w-AlN, Se replacing N, charge 0, spin 1/2, about Cs symmetry, nucleus: Al with 4 N at 1.90 to 1.92 Å and 1 Al at 2.64 Å, 2.64 Å from the atom with the most spin, mean of 2 alike | DD-PBE0 on HSE06 geometries | ²⁷Al quadrupolar coupling constant: 2.24 MHz | Voronoi atomic spin population ρ: 0.112 electrons
theta-Al2O3 [C2/m], Mg on Al's site, charge +1, spin 1, on the Al site with 6 O at a mean 1.93 Å, about Cs symmetry, nucleus: Al with 6 O at 1.87 to 1.97 Å, 1.97 Å from the atom with the most spin, mean of 2 alike | PBEsol on HSE06 geometries | ²⁷Al quadrupolar coupling constant: 2.88 MHz | Voronoi atomic spin population ρ: -0.004 electrons